Computed values

With a search for surface states (r²SCAN), we obtain for AcAlO3 in Pm-3m (remark: may differ on a face or cut of like energy) a theoretical energy depth to which empty surface states extend into the bandgap of 0.00 eV, a theoretical extent of occupied surface states into the band gap of 0.10 eV and a theoretical total extent of surface states into the band gap of 0.10 eV.

Calculations on La3SbO7 in Cmcm with r²SCAN+rVV10 yield a formation energy from the elements of -3.22 eV atom⁻¹.

With r²SCAN, we obtain for Ti$_{5}$CuSb$_{3}$ in #193 a mean atomic volume of 17.5 Å³ per atom.

Calculations on In31MoTe16Se32 in Cm with r²SCAN+rVV10 yield a bulk elastic modulus of 18 GPa.

With r²SCAN+rVV10, we obtain for BiS$_{2}$ in #12 a mean atomic volume of 24.0 Å³ per atom.

Calculations on CsVTe$_{2}$ in #15 with r²SCAN yield a mean atomic volume of 41.5 Å³ per atom.

With r²SCAN+D4, we obtain for a (0001)-oriented BiGeTe$_{3}$ surface in #162 an ionization potential of 5.26 eV.

Calculations on FeGaTeO$_{6}$ in #163 with r²SCANh yield a theoretical direct band gap of 3.08 eV, a calculated density of 6.17 g/cc and an E$_{hull}$ (compound itself excluded from the hull) of 76 meV/atom.

With HSE06, we obtain for MgCdSn2As4 in I-4 a p-type Fermi surface complexity factor calculated with the HSE06 hybrid functional of 1.0, a minimum effective mass of holes over all directions at the HSE06 level of 0.38 m_e, a m$_{h}$* in the heaviest direction (HSE06) of 0.50 m_e, a minimum vertical separation between the two highest valence bands near the VBM (HSE06) of 0.05 eV, an assured hole complexity factor calculated with the HSE06 hybrid functional of 1.0 and an assured m*$_{DOS}$,h (HSE06) of 0.45 m_e.

Calculations on Na$_{2}$Zn$_{3}$ in #166 with r²SCAN yield a formation energy from the elements of -0.01 eV atom⁻¹.

Calculations on heterogenite-3R (CoO$_{2}$H) with r²SCAN yield a formation energy from the elements of -1.24 eV atom⁻¹.

Calculations on AgAlSnSe$_{4}$ in #82 (pair: Al Sn) with a learned potential, in random cells that it relaxed and DFT didn't yield a MLIP ordering energy (MLIP-relaxed cells, no DFT relaxation) of 17 meV/atom.

With HSE06, we obtain for K$_{2}$S$_{2}$ in #189 a theoretical direct band gap of 2.95 eV.

With r²SCAN, we obtain for Zn$_{16}$Hf$_{15}$MoO$_{48}$ in #1 a calculated density of 8.14 g/cc, an E$_{hull}$ (compound itself excluded from the hull) of 77 meV/atom and a cohesive energy per atom of 6.06 eV atom⁻¹.

With r²SCANh, we obtain for Zn$_{11}$ZrMo$_{12}$O$_{48}$ in #5 a magnetic moment of 0.03 μB/atom.

With PBEsol, we obtain for NbFeBe in #74 a magnetic moment of 0.00 μB/atom.